Simulation summary

crystal & case & functional & remark & distance between the central Sb atom and a coordinating H atom [Å] & distance between Sb and N [Å] & H–Sb–H angle [°] & minimum H-Sb-N angle [°] & widest angle at antimony between Sb–H and Sb–N bonds [°] \\
\hline
gaseous SbH2(NHtBu)⁺ & doublet, cation of: (tert-butylamido)dihydridoantimony & ωB97X-D3(BJ) & the ion is at best metastable & 1.694 & 2.082 & 95 & 90 & 93 \\